The fluorine interstitial in monoclinic As2Se3 was studied in HSE, where its nearest-neighbour distance d_NN of F (neighbour: As), charge +1 equals 1.74 Å and its nearest-neighbour distance d_NN of F (neighbour: As), charge -1 equals 1.86 Å.